Computed values

PET-OMat-S (machine-learned potential) run on Ge4Si in Imma, (001) in-plane biaxial strain of -3% finished: energy relative to the unstrained cell = 16.45 meV/atom, mean in-plane stress, positive in tension = -3.956 GPa